{"formula": "orthorhombic W-Rh-Pt compound WRhPt", "sg": "Imm2", "case": "(010)-oriented surface, 9.7 Å film", "xc": "PET-OMat-S (machine-learned potential)", "surface energy [J/m²]": 2.9}
{"formula": "Y2PdGe", "sg": "Amm2", "case": "(010) surface, 11.6 Å film", "xc": "r²SCAN", "density of states within about 0.2 eV of the Fermi level [states/eV per atom]": 0.649}
{"formula": "monoclinic gallium vanadium oxide (Ga2V2O7)", "sg": "C2/m", "xc": "r²SCAN+rVV10", "volume [Å³ per atom]": 11}
{"formula": "hexagonal barium zirconium ruthenium oxide (Ba3ZrRu2O9)", "sg": "P63/mmc", "case": "Mo replacing Ru, 1 in 4", "xc": "r²SCAN+rVV10", "remark": "doubtful: the cells may be in different spin or electronic states, so their differences needn't come from the stated change", "density of states within about 0.4 eV of the Fermi level [states/eV per atom]": 0.281}
{"formula": "trigonal cerium titanium oxide (CeTi2O6)", "sg": "P-31m", "case": "neutral F interstitial defect, 27-atom cell", "xc": "HSE06", "calculated widest gap near the Fermi level [eV]": 2.549, "calculated gap between filled and empty levels [eV]": 2.549, "net spin moment of the cell [μB]": 1, "largest spin moment on one atom [μB]": 0.513, "measured": "undoped CeTi2O6 (C2/m): band gap 2.7 eV"}
{"formula": "tetragonal La-Y-Ni compound La2YNi", "sg": "P4mm", "xc": "r²SCAN+rVV10", "density of states within about 0.4 eV of the Fermi level [states/eV per atom]": 1.190}
{"formula": "Fe7Ni2", "case": "(0001) film, about 7 Å thick ({111} on the underlying cubic axes), with Ru for the outermost Fe", "xc": "PBEsol", "density of states within about 0.2 eV of the Fermi level [states/eV per atom]": 1.800, "spin polarisation near the Fermi level [%]": 0.16, "largest spin moment on one atom [μB]": 2.394}
{"formula": "Rb2CdF4", "sg": "I4/mmm", "case": "(001) surface, 6.9 Å film", "xc": "LDA (VWN)", "remark": "doubtful: it includes the strain energy of another functional's geometry", "surface energy [J/m²]": 0.3}
{"formula": "triclinic In2Lu6S7O5", "sg": "P1", "xc": "MACE-MPA-0 (machine-learned potential)", "remark": "doubtful: the cell and its end members may not have kept one structure", "energy of mixing from Lu3InO6 and Lu3InS6 in the R-3 structure [meV/atom]": 123.2}
{"formula": "hexagonal barium palladium phosphide (BaPdP)", "sg": "P-6m2", "case": "neutral Ba self-interstitial, 24-atom cell, from the pure elements", "xc": "r²SCAN+SOC", "remark": "doubtful: it includes the strain energy of another functional's geometry", "formation energy [eV]": 2.5}
{"formula": "cubic Ba-Sr-Pd compound Ba6Sr2Pd", "sg": "Fm-3m", "case": "neutral Sr-on-Ba antisite, 36-atom cell, from the pure elements", "xc": "r²SCAN+D3(BJ)", "remark": "doubtful: it includes the strain energy of another functional's geometry", "formation energy [eV]": 0.0}
{"formula": "orthorhombic Ta-Mo compound Ta7Mo", "sg": "Cmmm", "xc": "PBEsol", "bulk modulus [GPa]": 216}
{"formula": "monoclinic Ag-Cu-Au-Sn compound AgCu3Au4Sn4", "sg": "C2/m", "case": "(010)-oriented surface, 6.5 Å film", "xc": "r²SCAN", "surface energy [J/m²]": 0.7}
{"formula": "orthorhombic Y-Sc-Cu compound YSc2Cu", "sg": "Cmcm", "case": "(110)-oriented surface, 4.2 Å film", "xc": "vdW-DF2", "density of states within about 0.2 eV of the Fermi level [states/eV per atom]": 1.472}
{"formula": "LaTi7Ni4", "sg": "I-4m2", "case": "middle pair", "xc": "optPBE-vdW", "remark": "doubtful: it includes the strain energy of another functional's geometry", "interaction energy of the pair (negative for attraction) [eV]": -0.225}
{"formula": "Mo2Te2SeS", "case": "sheet", "xc": "WC", "remark": "doubtful", "ionization energy [eV]": 5.1}